First-principles data

NiCuSe₂S₂ (#10), under uniaxial strain of +1% in the [001] direction / PBEsol / unit-cell parameter a 4.772 angstrom / cell parameter along the b axis 3.627 angstrom / lattice constant c 5.805 angstrom / mass density 5.691 g/cm3 / mean nearest-neighbour distance 2.295 angstrom / minimum distance from S to its nearest neighbors 2.104 angstrom
PtCrO₂ (#12), under uniaxial strain of +2.4% in the [001] direction / PBEsol / unit-cell parameter a 4.805 angstrom / cell parameter along the b axis 2.885 angstrom / lattice constant c 6.454 angstrom / mass density 10.73 g/cm3 / mean nearest-neighbour distance 1.977 angstrom / minimum distance from Pt to its nearest neighbors 2.029 angstrom
W₆AlSiC₄ (#187), under uniaxial strain of -1% in the [1-100] direction / PBEsol / unit-cell parameter a 3.044 angstrom / lattice constant c 17.93 angstrom / mass density 13.83 g/cm3 / mean nearest-neighbour distance 2.213 angstrom / minimum distance from W to its nearest neighbors 2.086 angstrom / longest W–X distance (X = first-shell neighbor) 2.191 angstrom
La₄CuAlO₈ (#12) / PBEsol / unit-cell parameter a 12.49 angstrom / cell parameter along the b axis 5.344 angstrom / lattice constant c 5.602 angstrom / mass density 6.877 g/cm3 / mean nearest-neighbour distance 2.088 angstrom / lattice angle β of the conventional cell 90.38 degrees